Computed values

| Formula | Space group | System | Theory | Remark | Result |
|---|---|---|---|---|---|
| tetragonal CuCaO2 | #123 | substitutional tin impurity at the copper site (Sn_Cu), with 25% tin | r2SCAN-L | - | electronic density of states near the Fermi level (within about 0.4 eV) 0.220 states/eV per atom |
| Na3ScF6 | P21/c | (001) surface, 12.2 Å film | r2SCAN+D3(BJ) | - | surface energy γ 0.63 J/m2 |
| Sr2Zn4GeSi3 | P-4m2 | Al substituting for Si (4-fold site), 1 in 12 | r2SCAN | doubtful | electronic density of states near the Fermi level (within about 0.4 eV) 0.180 states/eV per atom |
| orthorhombic Ni3Ti2 | #63 | (001) facet, film thickness 6.4 Å | r2SCAN | - | work function φ 4.24 eV |
| monoclinic InCuAg4 | #8 | - | PBEsol | - | electronic density of states near the Fermi level (within about 0.4 eV) 0.280 states/eV per atom |
| tetragonal Pd3CoLa2Ge4 | #99 | substitutional calcium impurity at the lanthanum site (Ca_La) (18-fold site), 1 in every 8 substituted | PBEsol | - | electronic density of states near the Fermi level (within about 0.4 eV) 0.654 states/eV per atom |
| trigonal CrMo2VN4 | #156 | neutral vacancy on the vanadium sublattice (v_V), 32 atoms per supercell | HSE06 | - | electronic density of states near the Fermi level (within about 0.4 eV) 0.210 states/eV per atom; spin polarisation of the electronic states near the Fermi level 8.53 %; net spin magnetisation per cell 9.471 μ_B; largest atomic spin magnetic moment 2.461 μ_B |
| tetragonal FeSrCa2O6 | #87 | - | PBEsol | - | atomic volume 12.8 Å³/atom |
| monoclinic In2PSb | #11 | - | r2SCAN+D3(BJ) | - | electronic density of states near the Fermi level (within about 0.2 eV) 0.371 states/eV per atom |
| TiPt2Zn2 | C2/m | - | mBEEF | - | electronic density of states near the Fermi level (within about 0.2 eV) 0.458 states/eV per atom |
| hexagonal PdBaO3 | #186 | (10-10) facet, film thickness 9.8 Å | LDA | doubtful: it includes the strain energy of another functional's geometry | surface energy γ 0.74 J/m2 |
| monoclinic La6PSb5 | #12 | - | HSE06 | - | electronic density of states near the Fermi level (within about 0.4 eV) 0.095 states/eV per atom |
| Ta5NbC3Se6 | Cm | - | PET-OMat-S (machine-learned potential) | doubtful: it includes the strain energy of another functional's geometry | enthalpy of mixing ΔH_mix from the R-3m end members Nb2CSe2 and Ta2CSe2 -3.440 meV/atom |
| NiF3 | - | (11-20) film, thickness t ≈ 10 Å | HSE06 | - | net spin moment 0.25 μ_B/atom |
| monoclinic CoCaBaN2 | #12 | - | PBEsol | - | net spin moment 0.20 μ_B/atom |
| rhombohedral Zn2CdS3 | #160 | (11-20) facet, film thickness 7.8 Å | r2SCAN | - | surface energy γ 0.42 J/m2 |
| hexagonal PtCo6Ir | #187 | neutral nitrogen interstitial (N_i), 24-atom supercell, referenced to the pure elements | r2SCAN | - | E_f 0.74 eV |
| delafossite CuScO2 | #166 | substitutional hafnium impurity at the copper site (Hf_Cu), 1 in every 7 substituted | HSE06 | doubtful: it includes the strain energy of another functional's geometry | energy of substitution 0.85 eV |
| triclinic InCsBr3 | #2 | (010) facet, film thickness 7.5 Å | HSE06 | - | EA 2.48 eV |
| hexagonal Al2Pt3Sr | #191 | substitutional silicon impurity at the aluminum site (Si_Al), with 8.33% silicon | LAK | - | electronic density of states near the Fermi level (within about 0.4 eV) 0.273 states/eV per atom |
| tetragonal ZnPtTi4 | #123 | (101) facet, film thickness 8.9 Å | r2SCAN | - | theoretical band-gap energy 0.00 eV |
| monoclinic BiSnCuSe3 | #11 | neutral vacancy on the bismuth sublattice (V_Bi), 24-atom supercell, referenced to the pure elements | HSE06 | doubtful: it includes the strain energy of another functional's geometry | E_f 1.25 eV |
| tetragonal W2NbTa | #123 | (110) facet, film thickness 11.3 Å | r2SCAN | - | mean NN distance 2.751 Å; slab thickness between the outermost nuclei 9.123 Å; shortest interatomic distance d_min 2.729 Å |
| rhombohedral SnGe3Se3Te | #160 | (11-20) facet, film thickness 10.1 Å | LDA | doubtful: it includes the strain energy of another functional's geometry | surface energy γ 0.47 J/m2 |